Computed values

When interstitial La in amorphous Si₂N₂O (q = +3, midgap Fermi level, mean over the most stable site in each supercell) is calculated with DD-PBE0 on r2SCAN geometries (remark: not checked against measurements; a learned potential made the glass; the guest binds to a flaw of the glass in some cells), the dissolution energy with respect to a free La atom is -4.76 eV.
We ran DFT (r2SCAN) on an O atom (of a hydroxyl; neighbours Zn at 1.94 Å (which has 4 O), In at 2.15 Å (5 O); H at 0.971 Å; 0.97 Å from the defect) at an O vacancy holding two H (charge +2; as one H on metal and a hydroxyl; the missing O was bonded to 1 In, 1 Ga and 2 Zn; nearest metals Ga at 1.8 Å, Zn at 2.1 Å, In at 2.5 Å, Zn at 2.9 Å and Zn at 3.5 Å) in non-crystalline In–Ga–Zn oxide with [In]:[Ga]:[Zn] = 4:2:3 (remark: such values missed their lab check; a learned potential made the glass) and found that its electric quadrupole coupling constant C_Q of the O-17 nucleus is -6.10 MHz and its η (EFG) is 0.51.